Calculated properties

At the DFT-r2SCAN level, hexagonal MoP shows a density of 7.31 g/cm³, a cohesive energy of 5.22 eV/atom and a states at Fermi level of 0.37 per eV per atom. Experimentally, it has a density of 7.34 g/cm³ (hexagonal, 298 K).

At the DFT-r2SCAN level, the vanadium boride V2B3 in Cmcm (NSP calculation) shows a bulk modulus of 294 GPa.

At the r²SCAN+rVV10 level, the lithium manganese selenide Li2Mn4Se5 in I-4 shows a volume of 23 Å³/atom.

According to r²SCAN+rVV10, ArW2Te4 in P-3m1 has a density of 7.95 g/cm³ and a cohesive energy of 3.90 eV/atom.

According to DFT-PBE, the sodium copper chloride NaCuCl2 in R-3m has a bulk modulus of 14 GPa.

At the DFT-r2SCAN level, CaCu(CO3)2 in P-1 shows a largest atomic moment of 0.71 μB, a magnetisation of 0.11 T and a lead of parallel spins over the best other order of 0.0 meV per magnetic atom.

At the r²SCAN+rVV10 level, Al(SeO3)Cl·6H2O in R3 shows a formation energy of -1.3 eV/atom.

At the DFT-PBE level, SrCrHO2 in C222_1 shows a net magnetic moment of 0.0 μB/atom.